Computed values

With rev-vdW-DF2, we obtain for the reaction CHC* → C2* + H* on Al/Rh-terminated RhAl(110) precovered with 15.8 Al per nm² (1.01 nm² cell) (remark: the surface itself rearranges) a C-H bond length in the transition state (breaking bond) of 1.57 angstrom, an absolute value of the transition-state imaginary frequency, frozen slab of 1042 cm-1 and a ΔZPE‡ (forward) of -0.16 eV.